{"formula": "HgNpO2(TeO3)2", "sg": "C2/m, No. 12", "xc": "r2SCAN+rVV10", "electron effective mass along [010] [m₀]": 1.6}